Q: What does HSE06-D3(BJ)//r²SCAN+rVV10 with a ωB97M-V cluster correction give for the etch step (*O)SiF3 + HF(g) → *OH + SiF4(g) (HF breaking the last Si-O back bond, with a neighbouring group of the surface as the proton's relay; once the site has reacted with 2 HF) on amorphous SiO$_2$ surface with 1.4 free OH/nm² (at the silicon atom originally bound to fluorine at 1.56, 1.57 and 1.58 Å and to oxygen at 1.59 Å, with the 1.59 Å bond being cleaved, 1.45 nm² slab model) (remark: not checked against measurements; one patch of a glass that a learned potential made; one site of one small amorphous model; the surface is metastable, as it has a lower form)?
A: The adsorption energy before reaction (negative if bound) is -0.41 eV, the reaction energy (from the separated reactants to the separated products) is 0.10 eV, the reaction energy (from the separated reactants to the adsorbed products, before desorption) is -0.44 eV and the desorption energy of the gaseous product is 0.54 eV.